Computed values

When the recoil ejection of O from the surface of aminated monoclinic HfO2(001) with 3.8 bridging NH2 and 3.8 bridging OH per nm² (O atom 1.25 Å below the topmost atom, with 2 O-Hf bonds to the surface, 11.03 eV recoil along the outward surface normal, 1.06 nm² cell, 0 K, single trajectory) is calculated with r2SCAN molecular dynamics, the outward normal displacement of O at t = 4.78 fs is 0.54 angstrom, the outward normal displacement of O at t = 10.22 fs is 1.07 angstrom, the outward normal displacement of O at t = 15.69 fs is 1.51 angstrom, the outward normal displacement of O at t = 23.75 fs is 2.04 angstrom, the outward normal displacement of O at t = 32.74 fs is 2.54 angstrom and the outward normal displacement of O at t = 43.24 fs is 3.04 angstrom.